- TaTi3W4 (space group Cmm2), (100) slab, d_slab = 7.9 Å: HSE density of states within about 0.2 eV of the Fermi energy 0.767 states/eV per atom
- MgPb2SnSe4 (space group P-1), Cl substituting for Se (next to 1 Mg, 3 Pb and 2 Sn), 1 in 16: GGA-PBEsol calculated largest energy gap near the Fermi level 0.234 eV, calculated electronic gap between occupied and empty levels 0.000 eV
- CNi3 (space group P6_322), neutral C_Ni, 24-site supercell: vdW-DF3-opt1 density of states within about 0.4 eV of the Fermi energy 0.679 states/eV per atom
- Al2As2Cs2O9 (space group P-1), Ge_As, site fraction 1/4: HSE unit cell dimension a 5.134 Å, lattice constant b 7.317 Å, lattice parameter c 8.258 Å, average bond length at the dopant site (4 nearest neighbors) 1.748 Å, ΔV/V (per-atom volumes) 0.673 %
- Mn6PdRh5 (space group Cmmm): GGA-PBEsol (remark: without LO-TO splitting) highest optical phonon frequency at Γ 286 cm-1
- Cd2Dy (space group P6/mmm): GGA-PBEsol net magnetization 1.57 μB/atom
- CrNb3 (space group Fm-3m), (110) slab, d_slab = 11.2 Å: GGA-PBEsol surface energy γ 2.47 J/m²
- F3Rh (space group Fd-3m), neutral Va_Rh, F-rich environment, 32 atoms per supercell: LDA (remark: doubtful: it includes the strain energy of another functional's geometry) E_f -3.04 eV
- YVO4 (space group I41/amd), W substituting for V, 1 in 6: r²SCAN (remark: doubtful: two programs disagree under PBEsol) average bond length at the dopant site (4 nearest neighbors) 1.783 Å
- Rb2AgAsS4 (space group P-1), neutral Ag vacancy, 32-atom cell, from the pure elements: r²SCAN E_f 1.31 eV
- TiAu5Zn4 (space group P4/mmm): r²SCAN volume 15.9 A^3/atom
- InSiTe3 (space group P-31m), two-dimensional crystal, 2-layer-thick film: rev-vdW-DF2 conduction-band effective mass 0.28 m_e
- In3IrRhTi3 (space group P-6), neutral Rh_In, 24-site supercell: r²SCAN average displacement of first-nearest-neighbor atoms away from the defect site -0.080 Å, largest host-atom relaxation distance 0.160 Å
- Ge8S3Se3Te2 (space group Cm), two-dimensional crystal, 2-layer-thick film: rVV10 (remark: doubtful) energy of cleavage 0.47 J/m²
- fluorite-type CoSi2 (space group Fm-3m), Fe_Si, site fraction 1/32: r²SCAN unit cell dimension a 5.319 Å, average bond length at the dopant site (4 nearest neighbors) 2.300 Å, ΔV/V (per-atom volumes) 0.229 %
- wurtzite ZnO (space group P63mc), Bi substituting for Zn, 1 in 24: r²SCAN unit cell dimension a 3.265 Å, lattice parameter c 5.266 Å, average bond length at the dopant site (4 nearest neighbors) 2.232 Å, ΔV/V (per-atom volumes) 2.928 %
- InPt2Sn3Sr2 (space group Cm): PET-MAD-S 1.6 (machine-learned potential) (remark: without LO-TO splitting) highest optical phonon frequency at Γ 156 cm-1
- Pt2AuSn4, (0001) film, about 9 Å thick (on the ordered crystal's own axes), with Si for the outermost Sn: HSE work function φ 4.81 eV
- Hf2Pt2S3Se5, two-dimensional crystal: r²SCAN calculated largest energy gap near the Fermi level 0.809 eV, calculated electronic gap between occupied and empty levels 0.809 eV
- RuSi2Ta2 (space group C2/m), Zr_Ta (10-fold site), site fraction 1/12: r²SCAN density of states within about 0.4 eV of the Fermi energy 0.443 states/eV per atom
- Cu2HgS4Sn (space group I-42m), Ge_Sn, site fraction 1/4: HSE (remark: doubtful: it includes the strain energy of another functional's geometry) energy of substitution 0.06 eV
- ScZr2Ni2 (space group P4/mbm), (100) surface, 3.6 Å film: r²SCAN+rVV10 work function φ 3.46 eV
- C4Nb3Ta (space group Pm-3m): r²SCAN calculated VBM–CBM gap 0.00 eV
- ClOSc (space group Pmmn), two-dimensional crystal, 3-layer-thick film: LDA energy of cleavage 0.16 J/m²